Computed values

formula	case	theory	remark	number density of defects degrading the 300 K lattice thermal conductivity by 10% [per cm³]	number density of defects degrading the 300 K lattice thermal conductivity by 50% [per cm³]
3C-silicon carbide	vanadium incorporated on the Si sublattice, charge +1, no free-carrier scattering	PBEsol (partly with r2SCAN force constants) + T-matrix and Boltzmann transport	the same calculation in r2SCAN missed its lab check on dopants that give free carriers; the defect's scattering is probably a little low; may not be converged in the phonon mesh; from a small supercell, whose images affect the defect strongly	7.7e+18	1.3e+20